DFT results

- a single Au adatom on Si(100)-(2×1), with one H on each dimer atom: HSE06+D3(BJ)//r2SCAN+rVV10 (remark: the same calculation in r2SCAN+rVV10 missed its lab check on metal adatoms) adatom binding energy relative to the free atom (negative = bound) -2.074 eV
- amorphous Al2O3 surface at a coverage of 7.2 OH per nm², Si atom (in C3H9Si; bonded to 3 C, and to O of the surface) of the adsorbed product of the step O-H* + SiMe3(NMe2) → O-SiMe3* + HNMe2, surface coverage 0.90 nm⁻²: HSE06 ΔSCF on r2SCAN+rVV10 geometries (remark: not checked against measurements; one small patch, and a learned potential made the glass; the surface is metastable, as it has a lower form; the product may have lower forms) Si 2p3/2 XPS chemical shift vs. Si bonded to N and 3 C in gas-phase DMATMS -0.64 eV
- clean (110) surface of molybdenum, MoO2Cl2 adsorbed on a full inhibitor layer of methoxytrimethylsilane (bound by SiMe3(OMe) → SiC4H11O* + ½ H2; 2.6 per nm²), less one molecule per cell,, surface cell area 1.54 nm²: r2SCAN+rVV10 (remark: not checked against measurements) non-dissociative adsorption energy (negative if bound) -5.52 eV
- host Zr-O bond close to the interface of an amorphous ZrO2 film on amorphous SiO2, 2.1 Å into the amorphous ZrO2 from interface 1, total charge 0, reaction: Zr-O + H2 → Zr-H + H-O: r2SCAN+rVV10 (remark: one path at one site in one model; not checked against measurements) forward energy barrier 2.23 eV, reverse energy barrier 0.32 eV, reaction energy 1.91 eV